First-principles data

We ran r2SCAN+rVV10//rev-vdW-DF2 on Si-terminated IrSi(011) bearing a CH2CHCH2 adlayer (axes b < a < c) (in-plane cell area 1.57 nm²) (remark: not checked against measurements; at best metastable in rev-vdW-DF2; a forced packing, past saturation) and found that its mean energy of formation per adsorbate from CH4(g) and H2(g) at 8.3 per nm² is 3.54 eV.